{"compound": "TlAgBiCl6", "space_group": "C2", "method": "r2SCAN+rVV10", "electron mass (at 4° from [101]) [m_e]": 3.1, "electron mass (along b) [m_e]": 4.7, "electron mass (at 8° from [10−1]) [m_e]": 15}
{"compound": "Gd3FeGaS7", "space_group": "P63", "method": "DFT (r2SCAN)", "electron mass (along c) [m_e]": 1.9}
{"compound": "LiZnBO3", "space_group": "P-1", "method": "DFT (r2SCAN)", "electron mass (at 15° from [1−1−1]) [m_e]": 0.48, "electron mass (at 29° from the normal to the bc plane) [m_e]": 0.50, "electron mass (at 22° from b) [m_e]": 0.54}
{"compound": "PaZrN3", "space_group": "C2/m", "method": "DFT (r2SCAN)", "electron mass (at 6° from the normal to the ab plane) [m_e]": 0.73, "electron mass (along b) [m_e]": 1.0, "electron mass (at 6° from a) [m_e]": 1.3}
{"compound": "TiSi2O6", "space_group": "Pbca", "method": "DFT (r2SCAN)", "electron mass (along b) [m_e]": 9.9, "electron mass (along a) [m_e]": 12, "electron mass (along c) [m_e]": 20}
{"compound": "BaSnF6", "space_group": "R-3m", "method": "DFT (r2SCAN)", "electron mass (in the ab plane) [m_e]": 0.66, "electron mass (along c) [m_e]": 0.62}
{"compound": "Nd2W2O7(TeO3)2", "space_group": "P-1", "method": "DFT (r2SCAN)", "electron mass (at 5° from [101]) [m_e]": 2.4, "electron mass (at 9° from b) [m_e]": 6.5, "electron mass (at 24° from a) [m_e]": 11}
{"compound": "K2Mg3Cl8", "space_group": "C2/m", "method": "r2SCAN+rVV10", "electron mass (along b) [m_e]": 0.42, "electron mass (normal to the bc plane) [m_e]": 0.43, "electron mass (along c) [m_e]": 0.47}
{"compound": "Li2In2GeS6", "space_group": "Cc", "method": "DFT (r2SCAN)", "electron mass (at 13° from [101]) [m_e]": 0.42, "electron mass (at 13° from [10−1]) [m_e]": 0.49, "electron mass (along b) [m_e]": 0.51}
{"compound": "RbNa2UCl6", "space_group": "R3", "method": "r2SCAN+U", "electron mass (in the ab plane) [m_e]": 20, "electron mass (along c) [m_e]": 7.4}
{"compound": "hafnon (HfSiO4)", "method": "DFT (r2SCAN)", "electron mass (in the ab plane) [m_e]": 1.7, "electron mass (along c) [m_e]": 17}
{"compound": "BaAlNbO5", "space_group": "C2/c", "method": "DFT (r2SCAN)", "electron mass (at 3° from c) [m_e]": 0.69, "electron mass (at 3° from the normal to the bc plane) [m_e]": 11, "electron mass (along b) [m_e]": 23}
{"compound": "C11H23FeN2SSi2", "space_group": "P-1", "method": "r2SCAN+rVV10", "electron mass (at 4° from [110]) [m_e]": 37}
{"compound": "BaS3", "space_group": "P-421m", "method": "r2SCAN+rVV10", "electron mass (in the ab plane) [m_e]": 0.58, "electron mass (along c) [m_e]": 2.6}
{"compound": "Er5(BO3)2F9", "space_group": "C2/c", "method": "DFT (r2SCAN)", "electron mass (at 2° from a) [m_e]": 0.86, "electron mass (along b) [m_e]": 1.0, "electron mass (at 2° from the normal to the ab plane) [m_e]": 1.2}
{"compound": "Cs4RbBr5", "space_group": "Immm", "method": "r2SCAN+rVV10", "electron mass (along a) [m_e]": 0.38, "electron mass (along b) [m_e]": 0.39, "electron mass (along c) [m_e]": 0.39}